Crystal	Space group	Case	Method	Remark	Result
Sr-Ir-Ga compound Sr3Ir4Ga4	#217	-	DFT (r2SCAN)	-	resistivity temperature coefficient α at 300 K 0.35 % per K; ρ(77 K) 15 μΩ-cm; 300 K resistivity of a 8 nm line along the most conductive of the three axes 120 μΩ-cm; electronic mean free path λ at T = 300 K weighted by contribution to the current 4.3 nm; Drude relaxation time at 300 K 12 fs; electron thermal conductivity ke at 300 K (WF law) 9.4 W/mK
lithium tantalum niobium oxide (Li2TaNbO6)	#146	at 300 K	DFT (r2SCAN)	-	median mean free path (MFP) of heat-conducting phonons 20 nm; v_median of heat-carrying phonons 3.3 km/s; median relaxation time of heat-carrying phonons 5.6 ps
TlAgUSe3	Cmcm	at 300 K	r2SCAN+rVV10	-	a-axis lattice thermal conductivity of a single 100 nm grain 0.90 W/mK; lattice thermal conductivity along the b axis within a single 100 nm grain 0.25 W/mK; κL along c in a single 100 nm grain 0.62 W/mK
V3CAs	#63	-	DFT (r2SCAN)	has imaginary modes	wavenumber of the most imaginary phonon mode -61 cm-1; maximum phonon frequency 762 cm-1
SrCd2As2	P-3m1	-	r2SCAN+SOC	The undoped crystal's own electrons and holes change the coefficient by 10 μV/K or more up to 10¹⁸ per cm³ at 900 K, and the second set's often at heavier doping and lower temperature too. Those values hang on the gap, and on giving electrons and holes the same relaxation time. r2SCAN usually makes a gap too narrow. HSE06 gives these bands a gap of 0.84 eV	intrinsic Seebeck coefficient along the a axis at 600 K -452 μV/K; intrinsic Seebeck coefficient along the a axis at 900 K -333 μV/K; Seebeck coefficient Sc of the undoped material at 600 K 94 μV/K; Seebeck coefficient Sc of the undoped material at 900 K 228 μV/K
silver magnesium indium fluoride (AgMgInF6)	#102	-	DFT (r2SCAN)	-	V/N 13.9 Å³/atom
Al4SrSb2O12	#87	-	DFT (r2SCAN)	-	peak center of the strongest Raman line 782 cm-1; Raman peak area percent (strongest line) 23; scattering efficiency of the strongest Raman-active phonon 58 ×10⁻⁹ per cm per sr; total Raman scattering efficiency 250 ×10⁻⁹ per cm per sr; average electronic permittivity εel 3.25
C20H12MnN2O4	C2/c	-	r2SCAN+rVV10	without LO-TO splitting	maximum zone-center phonon frequency (no LO-TO splitting) 3202 cm-1